monoclinic Ba3SrPd4Te4 (C2), (010) plane strained biaxially by +1.5%, remaining dimensions unchanged | DFT (PBEsol) | ΔE vs. the undeformed cell: 4.299 meV/atom | average in-plane normal stress (+ tensile, − compressive): 1.776 GPa
cubic MnCo2Ge (Fm-3m), +1.5% (001) biaxial strain | PBEsol+DMFT | largest long-lived d-shell local moment in the paramagnetic state: 3.378 μB | largest instantaneous d-shell moment m_inst: 3.563 μB